When HfNbAlC in No. 187 is calculated with SevenNet-l3i5 (machine-learned potential), the Voigt–Reuss–Hill shear modulus is 66.96 GPa, the E$_{VRH}$ is 173.6 GPa, the maximum zone-centre vibrational frequency of the computational cell is 531.5 1/cm, the relative energy vs. P$\bar{3}$m1 ordering is -3.069 meV atom⁻¹, the Poisson's ratio (Voigt–Reuss–Hill average) is 0.297 and the polycrystalline longitudinal sound velocity is 5.334 km s⁻¹.
We ran r²SCAN+D3(BJ) on CsAu3SbCl in P3m1 (remark: doubtful: it relaxed to a cell whose proportions differ from the given one's by over 8%) and found that its formation energy is -0.4 eV atom⁻¹.
When NbZrO$_4$ in No. 7 is calculated with GGA-PBEsol, the volume is 11 Å³/atom.
When SrBiO$_2$I in No. 63 (under uniaxial strain of -0.5% in the [100] direction) is calculated with PET-OMAD-S (machine-learned potential) (remark: without LO-TO splitting), the highest phonon wavenumber at q = 0 (without LO–TO splitting) is 508 1/cm.
When WSSe in No. 160 ((0001) in-plane biaxial strain of +0.75%) is calculated with PBE+D3(BJ), the cell length a is 3.244 angstrom, the cell length c is 18.48 angstrom, the mass per unit volume is 8.723 g cm⁻³, the average nearest-neighbor distance ⟨d$_{NN}$⟩ is 2.457 angstrom, the minimum first-shell coordination distance d$_{min}$ of W is 2.417 angstrom and the longest W–neighbour distance in the first coordination sphere is 2.537 angstrom.
We ran SevenNet-0 (machine-learned potential) on Mg$_2$Cu$_3$Au in No. 166 and found that its elastic tensor component C$_{44}$ is 27.87 GPa.
When Na$_2$MgPbO$_4$ in No. 119 (at 3 GPa) is calculated with PBE+D3, the calculated lowest direct bandgap is 1.579 eV.
We ran SevenNet-0 (machine-learned potential) on MoFeNi$_2$P$_2$ in No. 38 ((001) in-plane biaxial strain of +1%) and found that its volume is 12 Å³/atom.
When ScNi$_5$ in No. 191 (under biaxial strain of +2.4% in the (10$\bar{1}$0) plane, other dimensions fixed) is calculated with GGA-PBE, the calculated energy gap is 0.0 eV.
We ran MACE-MPA-0 (machine-learned potential) on K2La2Sb2O in Imm2 and found that its softest optical mode frequency at q = 0 (negative if unstable) is 29.51 1/cm.
When W$_3$VSi$_8$ in No. 12 is calculated with PW91, the density of states N(E) averaged over approximately E$_F$ ± 0.4 eV is 0.244 states/eV per atom.
We ran GGA-PBE on Nb$_2$AsP in No. 8 (under uniaxial strain of -0.8% in the [100] direction) and found that its volume is 17 Å³/atom.
When Ta2CSi in Pmmn (at 3 GPa) is calculated with r²SCAN, the density of states N(E) averaged over approximately E$_F$ ± 0.2 eV is 0.460 states/eV per atom.
When CdI2-type VTe$_2$ is calculated with GGA-PBEsol, the formation energy is -0.3 eV atom⁻¹.
We ran DFT-LDA on HfZrO4 in Pc and found that its minimum first-shell coordination distance d$_{min}$ of O is 2.028 angstrom and its longest O–neighbour distance in the first coordination sphere is 2.218 angstrom.
When RbLiS$_2$ in No. 156 is calculated with GGA-PBE, the formation energy is -0.8 eV atom⁻¹.
When wurtzite GaN in P63mc (+1.5% uniaxial strain along [11-20], other dimensions held) is calculated with GGA-PBEsol, the average nearest-neighbor distance ⟨d$_{NN}$⟩ is 1.953 angstrom, the minimum first-shell coordination distance d$_{min}$ of N is 1.953 angstrom and the longest N–neighbour distance in the first coordination sphere is 1.959 angstrom.
When BaAl2HfO6 in P4/mmm is calculated with MACE-MPA-0+D3(BJ) (machine-learned potential), the softest optical mode frequency at q = 0 (negative if unstable) is -179.7 1/cm.
We ran GGA-PBE on Ca$_2$TiCrO$_6$ in No. 123 and found that its cell length a is 3.829 angstrom, its cell length c is 7.690 angstrom, its mass per unit volume is 4.065 g cm⁻³, its average nearest-neighbor distance ⟨d$_{NN}$⟩ is 2.064 angstrom, its minimum first-shell coordination distance d$_{min}$ of Cr is 1.894 angstrom and its longest Cr–neighbour distance in the first coordination sphere is 1.915 angstrom.
When NiO in No. 131 is calculated with SevenNet-l3i5 (machine-learned potential), the softest optical mode frequency at q = 0 (negative if unstable) is 107.7 1/cm.
We ran optB88-vdW on TeSe in No. 5 (remark: doubtful: it includes the strain energy of another functional's geometry) and found that its formation energy is 0.0 eV atom⁻¹.
We ran WC on HfTiSi$_2$O$_8$ in No. 119 and found that its calculated energy gap is 2.6 eV.
We ran EAM (force field) on L12 AuAg3 in Pm-3m and found that its bulk modulus is 113 GPa.
We ran rigid-ion Morse (force field) on CaZn$_3$O$_4$ in No. 38 (remark: without LO-TO splitting) and found that its highest phonon wavenumber at q = 0 (without LO–TO splitting) is 668 1/cm.